Simulation summary

Sc$_{4}$GeTe$_{4}$ (space group C2/m) by PET-MAD-S 1.6 (machine-learned potential) → heat of formation -1.35 eV/atom